First-principles data

- ZrSe2 (space group P42/nmc, no. 137): optB88-vdW volume 24.3 Å³/atom
- rock salt BaS, +1% uniaxial strain along [110]: DFT (PBEsol) energy relative to the unstrained cell 0.464 meV/atom, uniaxial stress, positive in tension 0.560 GPa
- ordered WSe0.25S1.75 (space group Cm, no. 8), -2% biaxial strain in the (100) plane: PET-OMat-S+D3(BJ) (machine-learned potential) energy relative to the unstrained cell 12.43 meV/atom, mean in-plane stress, positive in tension -5.738 GPa
- Mo4AlS8 (space group F-43m), at 4.5 GPa: DFT (PBEsol) (remark: doubtful: the smearing may have much effect on the result) largest spin moment on one atom 0.001 μB
- ordered Sn0.125Si0.375Ge0.5 (space group I-42m, no. 121): MACE-MPA-0 (machine-learned potential) energy relative to the P-4m2 order 2.589 meV/atom
- Sb2Te3, sheet: LAK electron affinity 4.29 eV
- InGa6Sb7 (space group R3m), +2% uniaxial strain along [11-20]: PET-OMAD-S (machine-learned potential) volume 29.6 Å³/atom
- ordered Al0.25In0.75N (space group Cm, no. 8): DFT (LDA) volume 13.8 Å³/atom
- GdOBr (space group P4/nmm), -1% biaxial strain in the (001) plane: PBE+D3(BJ) volume 20.1 Å³/atom
- Zr2VN3 (space group C2/m, no. 12): DFT (PBE) volume 11.4 Å³/atom
- ZnCo2Se4 (space group Fd-3m, no. 227): MACE-MPA-0 (machine-learned potential) (remark: without LO-TO splitting) top optical phonon 287 cm-1
- Sc2AgGeN4 (space group P-6m2, no. 187): PET-MAD-S 1.6 (machine-learned potential) volume 12.9 Å³/atom